Crystal; Theory; Work of separation [J/m²]; Shortest distance across [Å]; Interface dipole [eV]
Pm-3m SrTiO3(110) on R-3c AlF3(10-14); r2SCAN+rVV10; 1.89; 1.80; -3.66